| Crystal | System | Functional | Remark | I self-force constant along the softest principal axis [eV/Å²] | Intermediate principal value of the onsite force-constant tensor Φii of the iodine atom [eV/Å²] | Largest eigenvalue of the on-site force-constant matrix of I [eV/Å²] |
|---|---|---|---|---|---|---|
| diamond cubic Si | substitutional iodine atom, charge +1 | DFT-PBEsol | rough, as its electronic state depends on the k-points | 3.2 | 3.2 | 4.0 |